crystal  symmetry  case  theory  remark  result
ScGaYAlN4  Pm  neutral N vacancy (next to 2 Ga, 1 Sc and 1 Y), 32-atom cell, from the pure elements  r2SCAN meta-GGA  -  defect formation energy 3.16 eV
rhombohedral BiS₃Sb  R3m  ultrathin sheet, layer count 1  PBE0@PBE  doubtful  ionization energy 6.73 eV